Simulation summary

With GGA-PBEsol, we obtain for Ag3Si2 (R-3m) (cell parameters taken from Cu3Si2) (remark: without LO-TO splitting) an ω_max(Γ) of 489 cm-1.
With GGA-PBEsol, we obtain for Al3GaAs3Sb (P3m1) (biaxially strained by +2.4% in the (0001) plane) (remark: without LO-TO splitting) an ω_max(Γ) of 353 cm-1.